With PBE, we obtain for GePbCSn (Pmm2) a lattice parameter a of 3.650 Å, a b of 4.271 Å, a c lattice constant of 6.209 Å, a density of 7.043 g cm⁻³ and an average distance from each atom to its closest neighbor of 2.384 Å.